{"compound": "cubic BaTiO3", "space_group": "Pm-3m", "system": "+1% biaxial strain in the (001) plane", "method": "PBEsol+U", "strain-induced change in total energy [meV per atom]": 2.508, "mean biaxial stress (tension positive) [GPa]": 3.308}
{"compound": "trigonal B2NAs", "space_group": "P3m1", "method": "PET-OMat-S (machine-learned potential)", "lowest optical phonon frequency at Γ (imaginary shown as negative) [1/cm]": 179.9}
{"compound": "orthorhombic Al3B5As8", "space_group": "Pmm2", "method": "rev-vdW-DF2", "ρ [g/cc]": 3.611, "mean NN distance [Å]": 2.044, "unit-cell edge length a [Å]": 7.247, "length of lattice vector c [Å]": 6.427, "mean radius of the first coordination shell around the arsenic site [Å]": 2.019}
{"compound": "orthorhombic CaZn3O4", "space_group": "Pmm2", "method": "PBEsol", "remark": "doubtful: it relaxed to a cell whose proportions differ from the given one's by over 8%", "average volume per atom [Å3/atom]": 13.0}
{"compound": "B11 TiCu", "system": "at 6 GPa", "method": "PBE", "relative volume variation [%]": -4.114}
{"compound": "rhombohedral NiCu4", "space_group": "R-3m", "method": "MEAM (force field)", "Hill-averaged shear modulus G_H [GPa]": 58.49, "aggregate Young's modulus Y (VRH) [GPa]": 155.4, "elastic stiffness coefficient c11 [GPa]": 253.5, "elastic stiffness coefficient c12 [GPa]": 110.6, "elastic stiffness coefficient c13 [GPa]": 89.02, "elastic stiffness coefficient c33 [GPa]": 271.6}
{"compound": "rhombohedral Zr2Te3", "space_group": "R-3", "system": "+1.5% uniaxial strain along [0001]", "method": "PBEsol", "DOS within ~0.2 eV of E_F [states/eV per atom]": 0.476, "strain-induced change in total energy [meV per atom]": 0.958, "uniaxial stress (tension positive) [GPa]": 0.901}
{"compound": "rhombohedral NaHNb2O6", "space_group": "R3", "method": "PBEsol", "effective mass of electrons [m_0]": 1.14}